Mo2InC (R3m, #160)
functional: r2SCAN meta-GGA
near-Fermi-level density of states (DOS, window half-width ≈ 0.2 eV): 0.550 states/eV per atom
mean Fermi speed: 4.624 10⁵ m/s
unscreened plasma energy averaged over polarisation directions: 4.848 eV
in-plane Drude plasma frequency: 5.506 eV
ħω_p,c: 3.141 eV
ρ × λ (directional average): 11.48 10⁻¹⁶ Ω m²

Mo2Ge (P4/nmm, #129), lattice parameters set to Ti2Ge values
functional: DFT-LDA
near-Fermi-level density of states (DOS, window half-width ≈ 0.2 eV): 0.784 states/eV per atom

PdAl2 (Fm-3m, #225)
functional: DFT (PBEsol)
near-Fermi-level density of states (DOS, window half-width ≈ 0.2 eV): 0.387 states/eV per atom
mean Fermi speed: 10.51 10⁵ m/s
Hill shear modulus: 36.67 GPa
Young's modulus E in the Hill approximation: 99.83 GPa
elastic modulus C11: 162.1 GPa
elastic modulus C12: 98.76 GPa

Mg4Al (Immm)
functional: HSE06 hybrid DFT
near-Fermi-level density of states (DOS, window half-width ≈ 0.2 eV): 0.347 states/eV per atom